DFT results

Within r²SCAN on HSE06 geometries, Al on Ge's site next to F on O's site in α-quartz GeO2 in P3121 (charge -1, spin 1/2, about C1 symmetry, nucleus: Ge with 3 O at 1.79 Å, with the most spin) (remark: this charge is never the stable one) is found to have a ⁷³Ge quadrupolar coupling constant of 15.2 MHz and a N↑ − N↓ in the atom's Voronoi cell of 0.459 electrons.